Calculated properties

| Crystal | Space group | Method | Mean atomic volume [Å³ per atom] |
|---|---|---|---|
| Ir2ZnGa | P4/mmm | GGA-PBEsol | 13.5 |